HSE06 on r²SCAN geometries run on amorphous multicomponent oxide with In, Ga and Zn cations in a mole ratio of 1:1:2, Zn atom (neighbours O at 1.84, 1.85 and 2.01 Å; nearest metal In at 2.95 Å; 2.48 Å from the defect) at an O vacancy (charge +1; the missing O was bonded to 1 In, 1 Ga and 2 Zn; nearest metals In at 1.6 Å, Zn at 2.3 Å, Zn at 2.5 Å, Ga at 2.7 Å and Zn at 3.5 Å) (remark: a learned potential made the glass; this form is never the stable one in HSE06) finished: s-orbital spin population in the atom's PAW sphere = -0.004 electrons, atomic p spin population (PAW sphere) = 0.012 electrons, d contribution to the atomic spin moment inside the PAW sphere = 0.021 electrons
HSE06 on r²SCAN geometries run on amorphous Ga₂O₃ (a-Ga₂O₃), H atom (neighbours Ga at 1.53 Å (which has 3 O); nearest O at 2.71 and 2.72 Å) at an O vacancy holding one H (charge 0; as H on metal; the missing O was bonded to 3 Ga; nearest metals Ga at 1.8 Å, Ga at 2.0 Å, Ga at 2.1 Å, Ga at 3.2 Å and Ga at 3.4 Å) (remark: a learned potential made the glass; this form is never the stable one in HSE06) finished: s-orbital spin population in the atom's PAW sphere = 0.015 electrons
r2SCAN run on amorphous Ga-Zn oxide (Ga:Zn = 1:1), Zn atom (neighbours O at 1.92, 1.95, 2.01 and 2.07 Å; nearest metal Zn at 2.73 Å; 4.29 Å from the defect) at interstitial H (charge 0; as H on metal; nearest metals Zn at 1.7 Å, Zn at 1.8 Å, Ga at 3.2 Å, Ga at 3.3 Å and Ga at 3.3 Å) (remark: a learned potential made the glass; the structure isn't a minimum in HSE06; this form is never the stable one in HSE06) finished: s-orbital spin population in the atom's PAW sphere = -0.002 electrons, atomic p spin population (PAW sphere) = 0.000 electrons, d contribution to the atomic spin moment inside the PAW sphere = 0.005 electrons
r2SCAN run on amorphous InZnO_x (In/Zn = 1/1), In atom (neighbours O at 2.07, 2.14, 2.18 and 2.25 Å; H at 1.83 Å; nearest metal Zn at 2.98 Å; 1.83 Å from the defect) at an O vacancy holding two H (charge +1; as two H on metals; the missing O was bonded to 2 In and 1 Zn; nearest metals Zn at 1.8 Å, In at 2.1 Å, In at 2.2 Å, In at 3.2 Å and In at 3.4 Å) (remark: a learned potential made the glass; the structure isn't a minimum in HSE06; this form is never the stable one in HSE06) finished: s-orbital spin population in the atom's PAW sphere = 0.001 electrons, atomic p spin population (PAW sphere) = 0.003 electrons, d contribution to the atomic spin moment inside the PAW sphere = 0.003 electrons
HSE06 on r²SCAN geometries run on amorphous multicomponent oxide with In, Ga and Zn cations in a mole ratio of 3:1:2, In atom (neighbours O at 2.08, 2.14, 2.16, 2.18 and 2.25 Å; nearest metal In at 3.27 Å; 4.51 Å from the defect) at an O vacancy (charge +1; the missing O was bonded to 2 In and 1 Ga; nearest metals In at 1.9 Å, In at 2.1 Å, Ga at 2.3 Å, In at 3.3 Å and In at 3.7 Å) (remark: a learned potential made the glass; it may ionize in a larger cell; this form is never the stable one in HSE06) finished: s-orbital spin population in the atom's PAW sphere = 0.004 electrons, atomic p spin population (PAW sphere) = 0.002 electrons, d contribution to the atomic spin moment inside the PAW sphere = 0.001 electrons
HSE06 on r²SCAN geometries run on amorphous GaZnO_x (Ga/Zn = 1/2), Ga atom (neighbours O at 1.79, 1.83 and 1.84 Å; nearest metal Ga at 2.88 Å; 1.75 Å from the defect) at an O vacancy (charge +1; the missing O was bonded to 2 Ga and 1 Zn; nearest metals Ga at 1.7 Å, Ga at 1.7 Å, Zn at 2.2 Å, Zn at 2.7 Å and Zn at 3.6 Å) (remark: a learned potential made the glass; this form is never the stable one in HSE06) finished: s-orbital spin population in the atom's PAW sphere = 0.022 electrons, atomic p spin population (PAW sphere) = 0.063 electrons, d contribution to the atomic spin moment inside the PAW sphere = 0.017 electrons
LAK on r²SCAN geometries run on amorphous In-Ga-Zn oxide (In:Ga:Zn = 1:2:1), O atom (neighbours Ga at 1.90 Å (which has 3 O), Ga at 1.91 Å (5 O), Zn at 2.09 Å (5 O), In at 2.28 Å (6 O); 2.95 Å from the defect) at an O vacancy (charge +1; the missing O was bonded to 2 Ga and 1 Zn; nearest metals Ga at 1.7 Å, Zn at 2.0 Å, Ga at 2.6 Å, Zn at 3.4 Å and Ga at 3.5 Å) (remark: a learned potential made the glass; this form is never the stable one in HSE06) finished: s-orbital spin population in the atom's PAW sphere = 0.004 electrons, atomic p spin population (PAW sphere) = 0.040 electrons
HSE06 on r²SCAN geometries run on amorphous multicomponent oxide with In, Ga and Zn cations in a mole ratio of 5:1:6, H atom (neighbours Zn at 1.75 Å (which has 3 O), Zn at 1.89 Å (3 O); nearest O at 2.49 and 2.60 Å; H at 1.96 Å) with the most spin in its sphere at an O vacancy holding two H (charge +1; as two H on metals; the missing O was bonded to 4 Zn; nearest metals Zn at 1.8 Å, Zn at 1.9 Å, Zn at 1.9 Å, Zn at 2.1 Å and Ga at 3.5 Å) (remark: a learned potential made the glass; the structure isn't a minimum in HSE06; this form is never the stable one in HSE06) finished: s-orbital spin population in the atom's PAW sphere = 0.201 electrons
r2SCAN run on amorphous GaZnO_x (Ga/Zn = 5/1), Ga atom (neighbours O at 1.82, 1.83, 1.87 and 1.87 Å; nearest metal Ga at 3.05 Å; 4.28 Å from the defect) at an O vacancy holding one H (charge 0; as H on metal; the missing O was bonded to 3 Ga; nearest metals Ga at 1.7 Å, Ga at 2.2 Å, Ga at 2.3 Å, Zn at 3.2 Å and Ga at 3.5 Å) (remark: a learned potential made the glass; this form is never the stable one in HSE06) finished: s-orbital spin population in the atom's PAW sphere = 0.004 electrons, atomic p spin population (PAW sphere) = 0.003 electrons, d contribution to the atomic spin moment inside the PAW sphere = 0.001 electrons
r2SCAN run on amorphous In-Ga-Zn oxide (In:Ga:Zn = 3:1:1), O atom (neighbours In at 2.11 Å (which has 6 O), In at 2.13 Å (4 O), In at 2.26 Å (5 O); 2.68 Å from the defect) at an O vacancy (charge +1; the missing O was bonded to 3 In; nearest metals In at 2.1 Å, In at 2.1 Å, In at 2.1 Å, Ga at 3.5 Å and In at 3.8 Å) (remark: a learned potential made the glass; this form is never the stable one in HSE06) finished: s-orbital spin population in the atom's PAW sphere = 0.008 electrons, atomic p spin population (PAW sphere) = 0.072 electrons
HSE06 on r²SCAN geometries run on amorphous InGaO_x (In/Ga = 3/1), Ga atom (neighbours O at 1.80, 1.81 and 1.90 Å; nearest metal Ga at 3.03 Å; 1.95 Å from the defect) with the most spin in its sphere at an O vacancy (charge +1; the missing O was bonded to 2 In and 1 Ga; nearest metals Ga at 2.0 Å, In at 2.3 Å, In at 2.4 Å, Ga at 2.9 Å and In at 3.5 Å) (remark: a learned potential made the glass; it may ionize in a larger cell; this form is never the stable one in HSE06) finished: s-orbital spin population in the atom's PAW sphere = 0.061 electrons, atomic p spin population (PAW sphere) = 0.060 electrons, d contribution to the atomic spin moment inside the PAW sphere = 0.007 electrons
r2SCAN run on amorphous InGaZnO4 (cooled at 3 K/ps), Ga atom (neighbours O at 1.82, 1.83, 1.84 and 1.86 Å; nearest metal Ga at 3.04 Å; 2.51 Å from the defect) at interstitial H (charge 0; as H on metal; nearest metals Zn at 1.7 Å, In at 2.4 Å, Ga at 2.5 Å, Ga at 2.6 Å and In at 3.0 Å) (remark: a learned potential made the glass; this form is never the stable one in HSE06) finished: s-orbital spin population in the atom's PAW sphere = -0.001 electrons, atomic p spin population (PAW sphere) = -0.003 electrons, d contribution to the atomic spin moment inside the PAW sphere = -0.001 electrons